According to rev-vdW-DF2, the band of the O-H stretch of hydrogen-bonded OH bonded to Ga and In (one mode per cell) at the reacting site before the step O-H* + O-AlMe2* → (O)2AlMe* + CH4 (earlier: AlMe3 monomer binds at O-H and loses Me as CH4) on OH-terminated amorphous InGaZnO4 (6.9 OH nm⁻²) (slab model with a cell area of 1.2 nm²) (remark: such values missed their lab check in r2SCAN+rVV10; one small patch, and a learned potential made the glass) has a harmonic frequency of 3286 cm-1. According to LC-ωPBE-D3(BJ)/SMD//B3LYP-D4, the wet-etch step in which aqueous F⁻ breaks the Si-O bond of the SiO2 cluster model SiF3-OSiH3 (cluster-continuum, 1 added explicit waters, etchant at 1 M, addition–elimination via an adduct) (remark: this method missed its lab check; with so few waters the separated reactants lie too high, so the etchant seems too reactive) has a complexation free energy at 25 °C (reactant complex minus separated reactants) of 28.9 kJ mol⁻¹, a Gibbs energy change from the separated reactants to the first intermediate (adduct) at 25 °C of -46.9 kJ mol⁻¹, a Gibbs energy change from the separated reactants to transition state 2 (formation of the Si–F bond accompanied by hydrogen transfer) at 25 °C of 19.7 kJ mol⁻¹, a Gibbs free energy of the second intermediate (adduct) relative to the separated reactants at 25 °C of -52.1 kJ mol⁻¹, a Gibbs energy ΔG of transition state 3 (hydrogen transfer step) with respect to infinitely separated reactants at 25 °C of 4.4 kJ mol⁻¹ and a free energy of adduct intermediate IM3 with respect to the isolated reactants at 25 °C of -30.0 kJ mol⁻¹. At the r2SCAN molecular dynamics level, one impact of a neutral 50 eV Ar atom on Si(111):H (one H per top Si atom) after exchange of 5.2 H per nm² for Cl (incidence normal to the surface, impact site 0.1 Å from the uppermost Si atom, passing 0.10 Å from H sitting 1.5 Å above the top and 0.10 Å from Si sitting at the top, target at 0 K, depths relative to the host's topmost atom, positive down) (remark: one trajectory, not a mean) shows an E_kin of the slab at 0.8 fs of 0.00 eV, an E_kin of the slab at 5 fs of 0.00 eV, an E_kin of the slab at 9.2 fs of 0.04 eV, an E_kin of the slab at 13.4 fs of 0.42 eV, an E_kin of the slab at 17.3 fs of 4.61 eV and an E_kin of the slab at 18.2 fs of 9.16 eV. According to r2SCAN+rVV10, Co_6 on α-cristobalite SiO2(101) with 4.9 Cl/nm² (most stable structure located, not reacted with the substrate) (remark: this method missed its lab check; rests on an intact structure that is metastable against reacting with the surface; the reference is hcp Co, though this method puts fcc lower) has an E/atom above the bulk metal of 2.34 eV. At the HSE06-D3(BJ)//r2SCAN+rVV10 level, the reaction GaH(g) → GaH* (adsorption of a growth species) on clean InN(0001)-2×2 with In adatoms (1.30 nm² cell) (remark: not checked against measurements) shows an energy of the adsorbed system relative to the separated surface and adsorbate of -2.81 eV. According to PBEsol on HSE06 geometries, a complex of phosphorus on the silicon site and titanium on the silicon site in beta-Si3N4 (charge -2, spin 1/2, about C1 symmetry, nucleus: Si with 4 N at 1.68 to 1.75 Å, 3.1 Å from the atom with the most spin, the lower in isotropic coupling's size of 2 such) has a Voronoi spin population of the atom of 0.021 electrons. At the r2SCAN on r2SCAN+rVV10 geometries level, the reaction Si-O + NH3 → Si-NH2 + H-O of one molecule with one Si-O bond in glassy Zn2SiO4 (one typical bond, r(Si–O) = 1.64 Å, CN(attacked Si) = 4 O, CN(leaving O) = 1 Si + 2 Zn, θ at O = 121°, 125° relative to the bond) (remark: barely checked against measurements; a learned potential made the glass; other bonds change too; probably about 0.2 eV too low, to judge by coupled cluster on molecules; the search is unsure in glasses with a metal; the highest of 2 saddles; includes the molecule's move from another atom, where it may react more easily; a higher saddle may lie on the way) shows an ETS − E(lowest state of the molecule beside the bond) of 1.35 eV. At the rev-vdW-DF2 level, the reaction SiH2I2* → SiH2I* + I* on Si-terminated NbSi2(10-12) precovered with 7.8 CH3O per nm² (periodic surface cell of 1.53 square nanometres) (remark: not checked against measurements; the surface itself rearranges; it may split as it lands; the layer rearranges into a higher form than its reference, and a lower one may exist; an adsorbed state may be short-lived) shows a ΔE of reaction with adsorbates at infinite separation of 0.76 eV. At the CCSD(T)//ωB97X-D3(BJ) level, the gas-phase ion-pair formation e⁻ + BCl2(StBu) → BCl(StBu)⁺ + Cl⁻ + e⁻ (remark: not checked against measurements) shows a thermochemical threshold at 0 K of 7.88 eV. According to binary-encounter-Bethe (BEB) theory on G0W0 levels//ωB97X-D3(BJ), gaseous SnH(NH2) (name: amidohydridotin) (remark: not checked against measurements) has a Maxwellian electron-impact ionization rate coefficient at Te = 2 eV of 5.6e-16 m³/s, a Maxwellian electron-impact ionization rate coefficient at Te = 3 eV of 3.5e-15 m³/s, a Maxwellian electron-impact ionization rate coefficient at Te = 5 eV of 1.8e-14 m³/s and a Maxwellian electron-impact ionization rate coefficient at Te = 10 eV of 7.3e-14 m³/s. At the transition-state theory on PBEsol with r2SCAN+rVV10's prefactor level, a single platinum adatom on tantalum (110) subjected to 3% in-plane biaxial compression (remark: not checked against measurements) shows a hopping rate per path in the easiest direction at 25 °C of 12 s⁻¹, a hopping rate per path in the easiest direction at 100 °C of 1900 s⁻¹, a hopping rate per path in the easiest direction at 250 °C of 630000 s⁻¹ and a hopping rate per path in the easiest direction at 400 °C of 1.6e+07 s⁻¹. At the r2SCAN level, a vacancy of Ga in zinc-blende GaP [F-43m] (net spin 2 μB at charge -1 and 1 μB at charge -2) (remark: the carrier changes its orbital on the way; from an extrapolated curve; such barriers missed their lab check, and real ones can be far lower) shows a classical hole trapping barrier from configuration-coordinate potential energy curves, defect charge -2 before capture of 0.58 eV. At the HSE06 on r2SCAN geometries level, a Zn atom (bonded to 5 O at 1.95 to 2.29 Å) in amorphous In-Ga-Zn-O (In:Ga:Zn = 5:1:6) (defect-free quenched configuration #7) (remark: such values missed their lab check; a learned potential made the glass) shows a QCC C_Q for Zn-67 of -27.5 MHz. According to r2SCAN+rVV10, Mg at the coherent interface of Cu(111) with two sheets of h-BN (one solute atom per 0.66 nm², matched at 1:1 surface cells, rotated by 0°, BN strained by 0.7% and 0.7%) (remark: not checked against measurements; an idealized interface, with no sites tried inside the BN) has a surface segregation energy E_seg^surf relative to substitution in bulk Cu, solute on the Cu fracture surface (negative if bound) of -0.69 eV. At the PBEsol level, the band of the torsion of CH3 bonded to N (mixed with the motion of the slab's own bonds; 5 modes per cell) at the reacting site after the step Hf(NMe2)4 → Hf(NMe2)3* + NMe2* on bare AlN(10-10) (slab model with a cell area of 0.9 nm²) (remark: the product may have lower forms; less sure, as it couples to atoms that were held) shows an ω_harm (intensity-weighted mean) of 312 cm-1. According to r2SCAN, polar orthorhombic (Pca21) ZrO2 with Ce on 12.5% of the cation sites ((111) film at +2% biaxial strain, one quasi-random Zr28Ce4O64 cell, uniform polarization reversal with oxygen crossing the cation planes, through Pbcm) (remark: the same calculation in r2SCAN+rVV10 missed its lab check; real films switch at far lower fields) has a forward-switching intrinsic Ec, from the steepest gradient of the energy–polarization path of 14.0 MV/cm and an intrinsic Ec from the steepest slope of the path (backward) of 14.1 MV/cm. At the r2SCAN molecular dynamics level, a PKA on the Ga sublattice of gallium nitride GaN [P63mc] (wurtzite (B4), 4-fold coordinated by N, 192-atom box at 0 K, initial momentum tilted about 3° from [10-10] and 59° from the bond vector toward a neighbor, with the N atom 3.7 Å ahead lying 0.6 Å off the recoil axis, one simulation with 51.4 eV transferred to the struck atom) shows a kinetic energy of the primary knock-on atom at 5.66 fs of 48.63 eV, a kinetic energy of the primary knock-on atom at 7.57 fs of 47.14 eV, a kinetic energy of the primary knock-on atom at 11.47 fs of 43.67 eV, a kinetic energy of the primary knock-on atom at 17.59 fs of 34.21 eV, a kinetic energy of the primary knock-on atom at 25.78 fs of 15.62 eV and a kinetic energy of the primary knock-on atom at 38.61 fs of 10.19 eV. At the r2SCAN+rVV10 level, the etch step *SnF + HF(g) → *SnF-F + H (on 1 O) (HF splitting its H-F bond; once the site has reacted with 1 HF) on bare (110) surface of rutile SnO2 (lateral cell size: 1.29 nm²) (remark: sensitive to the slab's thickness) shows a highest occupied level of the slab relative to the vacuum level before reaction of -7.88 eV, a slab LUMO energy vs. vacuum before the reaction step of -6.44 eV and a Δμz per cell (TS − initial surface, z pointing out of the surface) of -0.08 e Å. According to LDA, Pca2₁ Hf0.5Zr0.5O2 with 3.12% Al on cation sites and 1.56% H on anion sites (fully relaxed, single Zr16Hf15AlO63H SQS) (remark: not checked against measurements) has a bulk modulus (Voigt–Reuss–Hill average) of 225 GPa and a modulus of rigidity (Hill average) of 112 GPa. According to HSE06 ΔSCF, an O atom (bonded to 3 Hf at 2.05 to 2.20 Å; 3.4 Å from the defect's centre; 1.9 Å into the amorphous HfO2 from the interface) at a Ge dangling bond (backed by three Ge) (charge -1; 0.2 Å into the Ge from the interface) in a stack of HfO2 film on the Ge(001) substrate (remark: atoms' shifts narrowly missed their lab check; one small model of the interface; includes a wider rearrangement of the stack) has an O 1s binding energy shift relative to the average inside the defect-free amorphous HfO2 of -0.78 eV. According to HSE06, interstitial H near the interface of Al2O3 on In-terminated InAs(001) (1.0 Å into the InAs from interface 2, the lower cation-terminated (001) face of InAs against Al2O3, bonded to 1 O at charge +1, bonded to 1 In at charge -1) (remark: one site in one model; shallow levels aren't counted) has a q (E_VBM ≤ EF ≤ E_CBM, InAs) of 1 e. According to HSE06, beryllium on the silicon site in C1 N4 Si2 [Aea2] (remark: the host's gap may be too narrow) has a (+/0) CTL above the VBM of 0.44 eV, a (+/0) CTL below the CBM of 5.35 eV, a (0/-) CTL above the VBM of 0.97 eV, a (0/-) CTL below the CBM of 4.81 eV, a (-/2-) CTL above the VBM of 1.71 eV and a (-/2-) CTL below the CBM of 4.07 eV. According to PBEsol ΔSCF on HSE06 geometries, an O atom (bonded to 1 H at 0.97 Å and 2 Si at 1.71 to 1.76 Å; bonded to the added H; 2.4 Å into the amorphous SiO2 from the interface) at interstitial H (charge +1; 3.3 Å into the amorphous SiO2 from the interface) in a stack of amorphous SiO2 with a monoclinic HfO2(001) overlayer (remark: atoms' shifts narrowly missed their lab check; one small model of the interface; includes this model's interface dipole) has an O 1s BE shift vs. the mean BE inside defect-free m-HfO2 of 5.31 eV, an O 1s core-level shift in the initial-state approximation, referenced to the average over interior sites of defect-free m-HfO2 of 3.41 eV and a screening part of the O 1s XPS chemical shift, measured from the mean line position within the monoclinic HfO2 with the defect absent of 1.90 eV. At the r2SCAN ΔSCF level, a complex of calcium on the aluminum site and the hydrogen interstitial in alpha-Al2O3 [R-3c] (charge 0, atom: O with 3 Al at 1.79 to 1.91 Å and 1 Ca at 2.07 Å, 2.1 Å from the defect) (remark: such values missed their lab check) shows a binding-energy shift of the O 1s photoemission peak from its position in the defect-free material of -0.75 eV, an O 1s initial-state CLS vs. defect-free bulk of -0.84 eV and a screening contribution to the O 1s binding-energy shift with respect to the pristine crystal of 0.09 eV. According to HSE06-D3(BJ)//r2SCAN+rVV10 with a ωB97M-V cluster correction, the etch step (*Ge)2(*SiH)Ge• + SF4(g) → (*Ge)2(*SiH)GeF + SF3(g) (the dangling bond taking F from SF4) on (100)-oriented Si0.5Ge0.5 with a 2×1 surface whose dimer atoms each carry one H (lateral cell size: 1.22 nm²) (remark: not checked against measurements; one random arrangement of the alloy) has an E_ads = E(surface + reactant) − E(surface) − E(reactant) of -0.18 eV. At the r2SCAN level, migration of the boron interstitial in titanium aluminum nitride TiAlN2 [I41/amd] (kick-out path (B onto the N site, N ejected), top saddle of the three-dimensional diffusion network, B bonded to 2 N and 1 Al) shows a q_Bader(B) of 0.16 e and a boron atomic volume V from Bader partitioning of 6.7 Å3. According to r2SCAN, substitutional P on the S site at the S-core 30° Shockley partial in zinc sulfide ZnS [F-43m] (Burgers vector 1/6⟨112⟩, line along ⟨110⟩, glide plane (111), core structure: glide set, unreconstructed, one defect per 15.2 Å of line) has a P nearest-neighbour distance at the dislocation core (q = +1) of 2.22 angstrom, a Löwdin charge on P at the dislocation core in charge state +1 of -0.83 e, a distance of the lowest-energy site from the dislocation core centre, charge state +1 of 0.5 angstrom and a percentage excess in Voronoi volume, in the pristine core, at its preferred site in charge state +1 of 10.1 %. According to r2SCAN+rVV10, the band of the bend of GeH bonded to three Ge (2 modes per cell) at the reacting site before the step Ge-H* + SiMe3(NMe2) → Ge-NMe2* + SiHMe3 on Ge(100)-(2×1):H with one H bonded to each Ge of every dimer (slab model with a cell area of 1.3 nm²) (remark: not checked against measurements) has an absolute IR intensity A per cell (E-field perpendicular to the surface) of 0.3 km/mol. At the ωB97X-D3(BJ) level, the gas-phase TS for protolytic formation of TaF2I3 from TaF3I2 and HI with release of HF (along the singlet reaction coordinate) shows a distance between the Ta and F atoms of the bond being broken of 2.06 angstrom, a Mayer bond order of the breaking Ta–F bond of 0.59, a distance between the H and I atoms of the bond being broken of 1.79 angstrom, a Mayer bond order of the breaking H–I bond of 0.63, a r(Ta–I) for the bond being formed of 2.94 angstrom and a MBO(Ta···I) for the bond being formed of 0.50. According to rev-vdW-DF2 on r2SCAN+rVV10 geometries, one C atom on free-standing graphene with a divacancy (remark: barely checked against measurements; a lower site may be missing) has a binding energy Eb at the lowest-energy site (with respect to the isolated atom, positive for binding) of 7.62 eV and an energy relative to an adatom on the pristine sheet, at its deepest site of -6.28 eV. According to harmonic transition-state theory on r2SCAN+rVV10//rev-vdW-DF2, the reaction Pt(CH3)2(Cp)* → Pt(CH3)(Cp)* + CH3* on Si-terminated PtSi(011) (axes b < a < c) (remark: the same calculation in rev-vdW-DF2 missed its lab check on barriers; the surface itself rearranges) has a log10 kb (s⁻¹ per site, unit coverages) at 300 °C of -3.3. At the PBEsol level, H diffusion along the coincidence interface of Cu(111) with N-terminated wurtzite AlN(000-1) (lattices matched 13:9 by surface cells, in-plane rotation 13.9°, AlN lattice strained to fit by -2.2% and -2.2%) (remark: the same calculation in r2SCAN missed its lab check; an idealized interface; the cell's two interfaces act on each other across the thin layer) shows an energy of H in the substitutional position above its ground-state configuration there of 0.08 eV.